1. Ga3NAs2 (space group P3m1, #156), Si_As (site 1 of 2), 1 in 8: LDA electronic DOS in a window of about ±0.4 eV centered on the Fermi energy 0.134 states/eV per atom
2. Al5P3As2 (space group R3m), Sb substituting for As (site 1 of 2), 1 in 6: r²SCAN substitution energy 1.20 eV